Computed values

Crystal & Space group & Case & Functional & Vacuum work function [eV] \\
\hline
(1 0 0) TaNbO$_{4}$ surface & C2/m, No. 12 & top layer O, then Nb & r²SCAN & 4.06 \\
(0 1 0) Ca$_{3}$Zn surface & Cmcm, No. 63 & top layer Ca, then 2 Ca & r²SCAN & 2.86 \\
Zr2CuSb3 & P-4m2 & (100) surface, ending in ZrCuSb over ZrSb2 & r²SCAN & 4.21 \\
(1 0 0) La$_{2}$NiGa$_{12}$ surface & P4/nbm, No. 125 & top layer 2 Ga, then La$_{2}$NiGa$_{4}$ & r²SCAN & 3.82 \\
(0 0 1) LaPd$_{2}$O$_{4}$ surface & I4$_{1}$/a, No. 88 & top layer half a layer of O, then La & r²SCAN & 4.30 \\
Hf6Co16Si7 & Fm-3m & (110) surface, ending in half a plane of Co over Hf2Co8Si3 & r²SCAN & 4.26 \\
(0 1 1) BaO$_{3}$ surface & Aea2, No. 41 & top layer half a layer of Ba, then half a layer of O and O & r²SCAN & 3.55 \\
(1 0 0) MnFeB$_{2}$ surface & P2$_{1}$/m, No. 11 & top layer FeB, then MnB & r²SCAN & 4.71 \\
(1 1 0) Sr$_{3}$Tl$_{5}$ surface & Cmcm, No. 63 & top layer Tl, then Sr & r²SCAN & 3.05 \\
(1 1 0) NbNi$_{4}$Rh surface & F$\bar{4}$3m, No. 216 & top layer half a layer of Ni, then NbNi$_{2}$Rh & r²SCAN & 4.38 \\
(1 1 0) ScCu$_{4}$Sn surface & F$\bar{4}$3m, No. 216 & top layer half a layer of Cu, then ScCu$_{2}$Sn & r²SCAN & 4.24 \\
B$_{2}$Co$_{2}$Nd (001) & I4/mmm, tetragonal & terminated by a half layer of Nd, with B beneath & r²SCAN & 2.00 \\
(0001) Ba$_{4}$Al$_{5}$ surface & P6$_{3}$/mmc, No. 194 & top layer Ba, then Al & r²SCAN & 2.11 \\
(0001) Li$_{4}$Ba surface & P6$_{3}$/mmc, No. 194 & top layer Li$_{3}$Ba$_{3}$, then Li & r²SCAN & 2.56 \\
Pd5ZnSe & P4/mmm & (100) surface, ending in Pd2Zn over Pd3Se & r²SCAN & 4.67 \\
(0 0 1) Y$_{3}$Co$_{4}$B$_{4}$N$_{3}$ surface & I4/mmm, No. 139 & top layer N, then Y & r²SCAN & 2.38 \\
(1 1 0) ZrWMo surface & Imma, No. 74 & top layer Zr, then WMo & r²SCAN & 3.49 \\
(0 0 1) Zr$_{3}$Fe$_{2}$Si$_{3}$ surface & Cmcm, No. 63 & top layer Zr, then Fe & r²SCAN & 3.58 \\
TaW3 & Immm & (011) surface, ending in Ta over W & r²SCAN & 3.80 \\
(1 0 0) YCr$_{2}$Al$_{20}$ surface & Fd$\bar{3}$m, No. 227 & top layer 2 Al, then YAl$_{4}$ & r²SCAN & 4.09 \\
(01$\bar{1}$2) La$_{2}$Rh$_{3}$Ir surface & R$\bar{3}$m, No. 166 & top layer RhIr, then La & r²SCAN & 3.97 \\
Na11Li5Ba14N6 & F-43m & (111) surface, ending in 3 Na over Ba & r²SCAN & 2.40 \\
(1 1 0) CuInTiS$_{4}$ surface & Imma, No. 74 & top layer InTiS$_{4}$, then Cu & r²SCAN & 5.82 \\
(01$\bar{1}$2) MoB$_{3}$ surface & R$\bar{3}$m, No. 166 & top layer 2 B, then MoB$_{2}$ & r²SCAN & 6.04 \\